Crystal  Symmetry  System  Method  Result
tetragonal Pb2GaO3Br  P4/nmm, No. 129  external pressure of 9 GPa  DFT (LDA)  calculated minimum direct band gap 1.725 eV
orthorhombic ordered AgTe0.5S0.5  Cmc21, No. 36  -  optPBE-vdW  formation energy 0.0 eV/atom